triclinic As1 Na2 P1 S4 (space group P1) by B1WC (remark: doubtful: it includes the strain energy of another functional's geometry) => mixing enthalpy with respect to Cc NaAsS2 and Cc NaPS2 -0.525 meV per atom